Simulation summary

| Formula | Symmetry | System | Method | Result |
|---|---|---|---|---|
| Si2CGe | P3m1 | - | GFN1-xTB (tight binding) | electronic density of states near the Fermi level (within about 0.2 eV) 0.051 states/eV per atom |
| TiMoH | Amm2 | - | revPBE | electronic density of states near the Fermi level (within about 0.2 eV) 0.668 states/eV per atom; avg. Fermi velocity vF 4.069 10⁵ m/s |
| RuCoAl2 | P4/mmm | - | WC | electronic density of states near the Fermi level (within about 0.2 eV) 0.572 states/eV per atom; avg. Fermi velocity vF 4.191 10⁵ m/s |
| Mo4FeCoB4 | P4/m | - | DFT-LDA | electronic density of states near the Fermi level (within about 0.2 eV) 0.596 states/eV per atom; DOS spin polarization near EF -13.44 %; largest atomic spin magnetic moment 2.016 Bohr magnetons |
| Pb2BiTaO6 | P4/mmm | - | SCAN | electronic density of states near the Fermi level (within about 0.2 eV) 0.206 states/eV per atom |
| Ru3Co | Imm2 | - | WC | electronic density of states near the Fermi level (within about 0.2 eV) 1.101 states/eV per atom; avg. Fermi velocity vF 3.768 10⁵ m/s; DOS spin polarization near EF 5.87 %; largest atomic spin magnetic moment 0.407 Bohr magnetons |
| KGdIr2Se6 | P4/mmm | - | r2SCAN meta-GGA | electronic density of states near the Fermi level (within about 0.2 eV) 0.689 states/eV per atom; DOS spin polarization near EF -3.05 % |
| MoCSi | I4mm | ε_biax = -1.6% in the (001) plane | DFT (PBEsol) | electronic density of states near the Fermi level (within about 0.2 eV) 0.412 states/eV per atom; avg. Fermi velocity vF 4.913 10⁵ m/s; strain energy 7.010 meV atom⁻¹; mean in-plane stress σ∥ (positive = tensile) -6.315 GPa |